DFT results

At the ωB97M-V//ωB97X-D3(BJ) level, the gas-phase dissociative ionization e⁻ + PMe → P + CH3⁺ + 2 e⁻ (remark: not checked against measurements) shows a thermochemical threshold energy at 0 K of 12.53 eV. According to r²SCAN, heavily tellurium-doped Si3Ge (P-4m2) with 12.5% germanium-site substitution (1.5×10²¹ cm⁻³) (ordered alloy, periodic array of neutral dopants, at the undoped r2SCAN lattice, no spin-orbit coupling) (remark: the same calculation in HSE06 missed its lab check) has a computed change in the band gap (undoped host with as many electrons in jellium) of -0.017 eV.